Calculated properties

compound & case & theory & remark & core-level O 1s binding-energy shift (relative to its element's mean in the defect-free film) [eV] \\
\hline
InGaZnO$_4$ in the amorphous state & O atom (neighbours Zn at 2.07 Å (which has 4 O), In at 2.20 Å (5 O), In at 2.29 Å (5 O), In at 2.36 Å (5 O); 2.4 Å from the defect) at an O vacancy holding one H (charge -1; as H on metal; the missing O was bonded to 3 In; nearest metals In at 1.9 Å, In at 2.0 Å, In at 2.2 Å, Zn at 3.0 Å and In at 3.1 Å) & r²SCAN ΔSCF & not checked against measurements; a learned potential made the glass; it may ionize in a larger cell; metals trap two of the electrons, and in HSE06 such forms are almost never as stable as charge +1; without the cell's charged background, about 0.2 eV higher per unit of positive charge & -0.66 \\